* Pt2SnNbSe8 (space group P2/m, no. 10): DFT-HSE06 DOS within ~0.4 eV of EF 0.216 states/eV per atom
* Mo2Ti (space group Fd-3m, no. 227): DFT-r2SCAN DOS within ~0.4 eV of EF 0.613 states/eV per atom, ω_max(Γ) of the simulation cell 359.6 cm-1
* Mg4NiRh (space group P2/m): DFT-HSE06 DOS within ~0.4 eV of EF 0.288 states/eV per atom, ω_max(Γ) of the simulation cell 331.6 cm-1, alloy formation enthalpy from the I4/mmm parent compounds Mg2Rh and Mg2Ni -7.520 meV per atom
* AlPd2Hf (space group P4/mmm, no. 123): DFT (LDA) DOS within ~0.4 eV of EF 0.634 states/eV per atom
* Bi3Mn6Se2S (space group C2/m, no. 12): DFT-r2SCAN (remark: not the ground state) DOS within ~0.4 eV of EF 0.275 states/eV per atom, degree of spin polarisation around EF 11.15 %, ω_max(Γ) of the simulation cell 199.4 cm-1, maximum spin magnetic moment on a single atom 4.407 μ_B, alloy formation enthalpy from the R-3m parent compounds Mn2BiS and Mn2BiSe 2.361 meV per atom
* HfSc2N2 (space group Immm, no. 71): DFT-HSE06 DOS within ~0.4 eV of EF 0.375 states/eV per atom, ω_max(Γ) of the simulation cell 551.3 cm-1
* Ni2CuCo (space group P2/m, no. 10): DFT-PBEsol DOS within ~0.4 eV of EF 1.295 states/eV per atom, degree of spin polarisation around EF -55.57 %, G_Hill 94.78 GPa, Young's modulus E in the Hill approximation 248.1 GPa, ω_max(Γ) of the simulation cell 307.2 cm-1, maximum spin magnetic moment on a single atom 1.699 μ_B
* In2Al2V2Hf (space group Imm2, no. 44): DFT-r2SCAN DOS within ~0.4 eV of EF 0.543 states/eV per atom, ω_max(Γ) of the simulation cell 363.4 cm-1, alloy formation enthalpy from the I4/mmm parent compounds HfV2In4 and HfV2Al4 37.34 meV per atom
* AuSn2Bi3 (space group Cc): HISS DOS within ~0.4 eV of EF 0.139 states/eV per atom
* MgLaMn2Al (space group F222): DFT (LDA) DOS within ~0.4 eV of EF 0.929 states/eV per atom, degree of spin polarisation around EF -0.81 %, maximum spin magnetic moment on a single atom 1.327 μ_B
* In3GaSb2As6 (space group P3m1): DFT-PBEsol DOS within ~0.4 eV of EF 0.169 states/eV per atom
* PbAl2Co2Si (space group Imma, no. 74): DFT (LDA) DOS within ~0.4 eV of EF 0.546 states/eV per atom, degree of spin polarisation around EF 0.57 %, maximum spin magnetic moment on a single atom 0.354 μ_B
* InAl5Ni2Co4 (space group I4/mmm, no. 139): HISS DOS within ~0.4 eV of EF 0.211 states/eV per atom, alloy formation enthalpy from the P4/mmm parent compounds Co2NiAl3 and Co2NiIn3 123.8 meV per atom
* HfNb2Ti3N6 (space group P312): DFT-HSE06 DOS within ~0.4 eV of EF 0.403 states/eV per atom
* IrO3 (iridium trioxide) (space group R-3c, no. 167): vdW-DF DOS within ~0.4 eV of EF 0.564 states/eV per atom
* PdPt3Ag2Ga2 (space group I4mm): DFT-PBEsol DOS within ~0.4 eV of EF 0.257 states/eV per atom, G_Hill 58.40 GPa, Young's modulus E in the Hill approximation 158.3 GPa, ω_max(Γ) of the simulation cell 228.5 cm-1, alloy formation enthalpy from the P4/mmm parent compounds Pt2AgGa and Pd2AgGa -4.503 meV per atom, Hill-averaged Poisson ratio 0.355